Simulation summary

Within r2SCAN on HSE06 geometries, a native Hf interstitial (Hfᵢ) in monoclinic hafnia (charge +3, spin 1/2, about C1 symmetry, nucleus: O with 4 Hf at 2.02 to 2.23 Å, 2.02 Å from the atom with the most spin) (remark: in a test radical the isotropic part was over 25% off the all-electron value) is found to have an isotropic ¹⁷O hyperfine coupling a of -3.57 MHz and an axial ¹⁷O hyperfine coupling b (A∥ = a + 2b) of -3.77 MHz.